Simulation summary

Q: What does GGA-PBEsol give for a single H atom adsorbed on Cu(111) (remark: the same calculation in r2SCAN+rVV10 missed its lab check on barriers)?
A: The Ea for hopping along the fast-diffusion direction is 0.139 eV.

Q: What does RPBE//r2SCAN+rVV10 give for the reaction O-H* + MoO2Cl2 → O-MoO2Cl* + HCl (first ligand exchange) on Ge(100)-(2×1) with 0.5 ML OH and 0.5 ML H, one of each per dimer, every OH on the same side of the dimer row (periodic surface cell, 1.28 nm²) (remark: not checked against measurements)?
A: The adsorption energy before reaction (negative if bound) is 0.08 eV, the energy change on going from the separated reactants to the separated products is 0.40 eV, the reaction energy from separated reactants to adsorbed products, before desorption is 0.53 eV and the energy of desorption of the gaseous product is -0.13 eV.

Q: What does harmonic transition-state theory on optB88-vdW//rev-vdW-DF2 give for dissociation of adsorbed cyclo[C(CHCH)CCHCHCH] into cyclo[C(CCH)CCHCHCH]* and H* on Rh(211) (remark: the same calculation in rev-vdW-DF2 missed its lab check on barriers)?
A: The log10(kf/s⁻¹) at 200 °C is 8.4, the log10(kf/s⁻¹) at 300 °C is 9.2, the log10(kf/s⁻¹) at 400 °C is 9.9 and the base-10 logarithm of the per-site reverse rate constant in s⁻¹ at 300 °C and unit coverages is 6.8.

Task: estimate the PBEsol ΔSCF on r2SCAN+rVV10 geometries result for a Cl atom (in Cl4Mo; bonded to Mo, and to Co of the surface; one of 2 alike) of reacted MoCl5 (split into Cl4Mo (on Co) and Cl (on Co)) on bare Co(0001) slab (at a coverage of 1.19/nm²) (remark: not checked against measurements; other products may be lower).
Answer: ΔBE(Cl 2p3/2) vs. Cl bonded to H in HCl(g) (adsorbate-free surface work function Φ added) -3.85 eV

Task: estimate the r2SCAN+rVV10 result for the Pd(001)/P4mm-PbTiO3(001)/Pd(001) junction in short circuit (17 cation planes thick, ending in TiO2, fcc Pd strained to fit the film, abrupt single-domain model, at the interface that the polarization points toward) (remark: not checked against measurements).
Answer: surface density of contacts between the film's O and the electrode's Pd 13.3 per nm², minimum distance between O in the film and Pd in the electrode 2.29 Å, average O(film)–Pd(electrode) bond length 2.29 Å, surface density of contacts between the film's Ti and the electrode's Pd 26.6 per nm², minimum distance between Ti in the film and Pd in the electrode 2.79 Å and average Ti(film)–Pd(electrode) bond length 2.79 Å

Task: estimate the ωB97M-V/C-PCM//B3LYP-D4 result for the aqueous Si(OH)3-CH2SiH3 + H2O reaction (Si–C cleavage, cluster model of SiC or SiCO) (extra explicit H2O: 2, medium: pure water, path: associative, not the lowest found) (remark: this method missed its lab check).
Answer: ΔG‡ at 25 °C (maximum rise in G from the reactants or any prior minimum) 198.4 kJ mol⁻¹

Task: estimate the RPBE//rev-vdW-DF2 result for the reaction Co(Cp)* → Co* + (Cp)* on Si-terminated CoSi2(111) precovered with 16.1 Si per nm² (cell cross-section 1.12 nm^2) (remark: this method puts whole depositions too far uphill).
Answer: surface reaction energy ΔE, each adsorbate in its own cell 1.24 eV

Task: estimate the PBE0-D3(BJ) on r2SCAN+rVV10 geometries result for one N2 molecule in amorphous Al2SiO5 (remark: not checked against measurements; a learned potential made the glass; in some cells counted from a lower form of the glass).
Answer: insertion energy at the most favorable site (from the gas phase, negative when bound, median across 5 cells) 0.19 eV

Q: What does r2SCAN molecular dynamics give for the recoil ejection of GeH2 from the surface of H-terminated Si0.5Ge0.5(100)-(2×1) (one H per dimer atom) after addition of 0.8 HF per nm² (kick along the outward normal to the group GeH2 as a whole, which has 1 Ge-Si and 1 Ge-Ge bonds to the surface and whose Ge lies 1.38 Å below the highest atom, 1.22 nm² cell at 0 K) (remark: not checked against measurements)?
A: The estimated kinetic energy of outward center-of-mass motion of escaped GeH2 for a recoil of 5.391 eV is 0.02 eV, the estimated kinetic energy of outward center-of-mass motion of escaped GeH2 for a recoil of 5.688 eV is 0.18 eV and the estimated kinetic energy of outward center-of-mass motion of escaped GeH2 for a recoil of 6.355 eV is 1.06 eV.

Q: What does rev-vdW-DF2 give for CH3 adsorbed on bare TiN(100) (coverage 0.86 per nm², intact)?
A: The min. d(C–Ti), adsorbate C to surface Ti is 2.18 Å.

Q: What does r²SCAN give for an O atom (bonded to 3 Ga; 3.78 Å from the defect) at an O vacancy holding one H (charge +1; as H on metal; the missing O was bonded to 3 Ga; nearest metals Ga at 1.8 Å, Ga at 2.0 Å, Ga at 2.3 Å, Ga at 3.1 Å and Ga at 3.2 Å) in amorphous Ga2O3 (remark: such values missed their lab check; a learned potential made the glass)?
A: The ¹⁷O quadrupole coupling C_Q (eQV_zz/h) is 6.38 MHz and the asymmetry parameter η of the electric field gradient tensor is 0.22.

Q: What does r2SCAN on r2SCAN+rVV10 geometries give for a Si atom (in SiH2; bonded to 2 H, and to 2 O and Zr of the surface) of reacted SiH2I2 (split into SiH2 (on O and Zr), I (on Zr) and I (with no bond to the surface)) on hydroxylated monoclinic ZrO2(-111), with 4.5 bridging OH per nm² (coverage 0.75 per nm²) (remark: other products may be lower)?
A: The Si Bader charge (ground state) is 2.92 e, the atoms-in-molecules (AIM) charge on Si with the core vacancy present and its charge counted is 2.52 e and the screening electrons gained by the adsorbate with the core hole (Bader count, which overstates charge transfer) is 0.44.

Q: What does r2SCAN-D4//PBE0-D3(BJ) give for the gas-phase reaction Ca(OiPr)2 → Ca(OH)(OiPr) + propene (remark: not checked against measurements)?
A: The ΔH‡ (298 K), one step is 258.0 kJ mol⁻¹.

Task: estimate the r²SCAN result for an O atom (bonded to 2 Ga and 2 Zn; 3.16 Å from the defect) at an O vacancy holding one H (charge +1; as H on metal; the missing O was bonded to 1 Ga and 3 Zn; nearest metals Ga at 1.8 Å, Zn at 1.9 Å, Zn at 2.4 Å, Zn at 3.0 Å and Zn at 3.2 Å) in amorphous gallium zinc oxide with an atomic Ga:Zn ratio of 1:2 (remark: such values missed their lab check; a learned potential made the glass).
Answer: ¹⁷O quadrupole coupling C_Q (eQV_zz/h) -1.91 MHz and asymmetry parameter η of the electric field gradient tensor 0.53

Q: What does optB88-vdW//rev-vdW-DF2 give for the reaction Ru(cyclo[C(C(CH3)2)CHCHC(CH3)CHCH])(chd)* → Ru(chd)* + cyclo[C(C(CH3)2)CHCHC(CH3)CHCH]* on Ru(10-11) (chd: 1,3-cyclohexadiene) (remark: the same calculation in rev-vdW-DF2 missed its lab check; close to its periodic image, so may depend on the cell's size)?
A: The barrier height from the adsorbed reactant to the transition state is 0.43 eV.

Q: What does r2SCAN+rVV10 give for a loss peak (mostly the O-H stretch of hydrogen-bonded OH bonded to Si; the higher in wavenumber of 2 such) in the infrared difference spectrum (after less before, reacting groups only, field normal to the surface, 20 cm-1 line width) of the step O-H* + HfCl4 → O-HfCl3* + HCl on amorphous SiO2 with 4.1 OH per nm² (1.5 nm² cell) (remark: not checked against measurements; one small patch, and a learned potential made the glass; the product may have lower forms)?
A: The integrated IR intensity of a single line as high as the loss peak, per cell is 7.7 km/mol.